DFT results

According to HSE06, the neutral carbon self-interstitial in trigonal Ti2TaC2Si [P-3m1, no. 164] (48-atom cell) has a density of states within about 0.4 eV of the Fermi level of 0.214 states/eV per atom. According to LDA, HfSnS2Te2 [P-3m1] (remark: doubtful) has a density of states within about 0.4 eV of the Fermi level of 0.229 states/eV per atom. At the LDA level, neutral antisite selenium on the yttrium sublattice (next to 3 S and 3 Se) in triclinic Y6Se2S3 [P-1, no. 2] (33-atom cell) shows a density of states within about 0.4 eV of the Fermi level of 0.580 states/eV per atom. At the PBEsol level, orthorhombic Sn6Co4VMn [Immm, no. 71] shows a density of states within about 0.4 eV of the Fermi level of 0.785 states/eV per atom, a spin polarisation near the Fermi level of -0.10 %, a largest spin moment on one atom of 2.934 μB and an energy of mixing from MnCo2Sn3 and VCo2Sn3 in the Cmmm structure of -9.314 meV/atom. At the v2-sregTM level, tetragonal In2AgMnS4 [I-42m, no. 121] shows a density of states within about 0.4 eV of the Fermi level of 0.308 states/eV per atom, a spin polarisation near the Fermi level of -52.59 % and a largest spin moment on one atom of 3.946 μB. According to PBEsol, a carbon substitutional on boron (site 3 of 4) in monoclinic NiCo2FeB4 [Pm, no. 6] (1 in 16) has a density of states within about 0.4 eV of the Fermi level of 0.386 states/eV per atom. According to rVV10, a neutral Pt vacancy (site 3 of 3) in Pt5S4Se6 [P-3m1] (60-atom cell) has a density of states within about 0.4 eV of the Fermi level of 0.302 states/eV per atom. According to v2-sregTM, a neutral S interstitial in La6As2SeS3 [C2/m] (36-atom cell) has a density of states within about 0.4 eV of the Fermi level of 0.400 states/eV per atom. According to r2SCAN+D3(BJ)-ATM, CaIrO4 [P21/c] has a density of states within about 0.4 eV of the Fermi level of 0.443 states/eV per atom, a spin polarisation near the Fermi level of 46.23 % and a largest spin moment on one atom of 0.416 μB. At the SG4 level, a neutral palladium vacancy (next to 10 Pd and 2 Ti) in tetragonal Pd8Ti [I4/mmm, no. 139] (27-atom cell) shows a density of states within about 0.4 eV of the Fermi level of 0.885 states/eV per atom. According to HSE06, tetragonal Cu4Au4Ge [I4/mmm, no. 139] has a density of states within about 0.4 eV of the Fermi level of 0.232 states/eV per atom. According to MS-PBEl, FeRh2Se4 [P-1] has a density of states within about 0.4 eV of the Fermi level of 0.384 states/eV per atom and a largest spin moment on one atom of 1.514 μB. According to r²SCAN, YCo2Si2 [I4/mmm] has a density of states within about 0.4 eV of the Fermi level of 0.516 states/eV per atom. According to PBEsol, triclinic PtIrBaS5O [P1, no. 1] has a density of states within about 0.4 eV of the Fermi level of 0.585 states/eV per atom, a spin polarisation near the Fermi level of -9.73 % and a largest spin moment on one atom of 0.171 μB. At the PBEsol level, rhombohedral Co3FeMg2 [R-3m, no. 166] shows a density of states within about 0.4 eV of the Fermi level of 1.087 states/eV per atom, a spin polarisation near the Fermi level of -41.10 % and a largest spin moment on one atom of 2.191 μB. According to r2SCAN+rVV10, orthorhombic Zn2Au5Mn [Pbam, no. 55] has a density of states within about 0.4 eV of the Fermi level of 0.328 states/eV per atom, a spin polarisation near the Fermi level of -14.11 % and a largest spin moment on one atom of 4.242 μB. At the r2SCAN+SOC level, cubic AgAuMg2 [Fm-3m, no. 225] shows a density of states within about 0.4 eV of the Fermi level of 0.268 states/eV per atom. According to r²SCAN, a neutral scandium vacancy in tetragonal Ga8RhSc2 [P4/mmm, no. 123] (33-atom cell) has a density of states within about 0.4 eV of the Fermi level of 0.329 states/eV per atom. At the PBEsol level, tetragonal Rh5CoZr2Ti4 [I4/mmm, no. 139] shows a density of states within about 0.4 eV of the Fermi level of 0.881 states/eV per atom, a spin polarisation near the Fermi level of 4.99 %, a largest spin moment on one atom of 0.584 μB and an energy of mixing from Ti2ZrCo3 and Ti2ZrRh3 in the P4/mmm structure of 1.737 meV/atom. According to r²SCAN, a neutral Mn-on-V antisite in Ti3VMn4 [P4/mmm] (32-atom cell) (remark: doubtful: the average over energy may be far from the value at the Fermi level itself, and can even change the other way) has a density of states within about 0.4 eV of the Fermi level of 0.925 states/eV per atom. According to HSE06, orthorhombic Mo2W2Ta3 [Fmmm, no. 69] has a density of states within about 0.4 eV of the Fermi level of 0.522 states/eV per atom. According to rev-vdW-DF2, Hf substituting for Zr (next to 1 N) in Zr2Nb2CN [P4mm] (25% Hf) has a density of states within about 0.4 eV of the Fermi level of 0.702 states/eV per atom. At the WC level, trigonal ZnRu2Ba3O9 [P-3m1, no. 164] (remark: doubtful: the average over energy may be far from the value at the Fermi level itself, and can even change the other way) shows a density of states within about 0.4 eV of the Fermi level of 0.620 states/eV per atom. According to rev-vdW-DF2, gamma titanium monoaluminide has a density of states within about 0.4 eV of the Fermi level of 0.900 states/eV per atom. At the r2SCAN+rVV10 level, neutral antisite nickel on the boron sublattice in hexagonal AlNi3YB [P6/mmm, no. 191] (36-atom cell) shows a density of states within about 0.4 eV of the Fermi level of 0.524 states/eV per atom. At the PBEsol level, tetragonal AlCa2O4 [I4/mmm, no. 139] shows a density of states within about 0.4 eV of the Fermi level of 0.735 states/eV per atom. According to r2SCAN+SOC, a neutral Ru-on-Ti antisite in Ti3Ru2Sn3 [P-62m] (24-atom cell) has a density of states within about 0.4 eV of the Fermi level of 0.582 states/eV per atom. According to HSE06, a neutral hafnium vacancy in tetragonal Al5CuHf [P4/mmm, no. 123] (28-atom cell) has a density of states within about 0.4 eV of the Fermi level of 0.312 states/eV per atom. At the PBEsol level, neutral oxygen at an interstitial site in hexagonal Au4Mg6Sr [P-6m2, no. 187] (33-atom cell) shows a density of states within about 0.4 eV of the Fermi level of 0.396 states/eV per atom. At the HSE12s level, Al substituting for Ga (site 2 of 3) in Y2RuNi3Ga4 [P-4m2] (1 in 16) shows a density of states within about 0.4 eV of the Fermi level of 0.411 states/eV per atom. According to r2SCAN+D3(BJ), orthorhombic Nb3Se2 [Fmmm, no. 69] (remark: doubtful: the average over energy may be far from the value at the Fermi level itself, and can even change the other way) has a density of states within about 0.4 eV of the Fermi level of 0.493 states/eV per atom. At the optB88-vdW level, CdI2-type hafnium(IV) telluride shows a density of states within about 0.4 eV of the Fermi level of 0.252 states/eV per atom.